Within PBEsol on r2SCAN+rVV10 geometries, perovskite BaZrO3 with 1 Zn for Zr and 2 La for Ba in 8 formula units (lowest arrangement found, stress-free, space group P1, pseudocubic axes a ≤ b ≤ c) (remark: not checked against measurements) is found to have a mean Born effective charge Z*aa of Zr of 5.82 e, a bb component of the Born effective charge tensor averaged over Zr sites of 5.82 e, a Born effective charge along c averaged over all Zr ions of 5.86 e, a mean Born effective charge Z*aa of Zn of 2.74 e, a bb component of the Born effective charge tensor averaged over Zn sites of 2.66 e and a Born effective charge along c averaged over all Zn ions of 2.64 e.